According to PBE+D3(BJ), the (11-20) face of MgZnO2 in R-3m, no. 166 (6.1 Å film) (remark: doubtful: it includes the strain energy of another functional's geometry) has a γ_surf of 2.09 J m⁻².
At the PBE+D3(BJ) level, PbSiAs2 in R3m, no. 160 shows an a-axis lattice constant of 3.876 angstrom, a lattice parameter c of 26.04 angstrom, a mass density of 5.663 g/cc, an average nearest-neighbor distance of 2.460 angstrom and an average spacing between neighboring layers of 8.681 angstrom.
According to PET-OMAD-S (machine-learned potential), Li2TaNbO6 in R3, no. 146 has a mean atomic volume of 10.5 Å³/atom.
According to PBEsol, Ag replacing Pt in ZrPtGe in F-43m, no. 216 (1 in 8) has a theoretical largest gap near E_F of 1.058 eV and a theoretical gap between the highest occupied and lowest unoccupied levels of 0.000 eV.